DFT results

r²SCAN+rVV10 predicts that a film of R-3c GaF3(01-12) on Pnma Ca2Ge(001) has a work of separation per unit area of 1.70 J m-2, a minimum interfacial distance of 2.17 Å and an interface dipole Δ of 3.30 eV.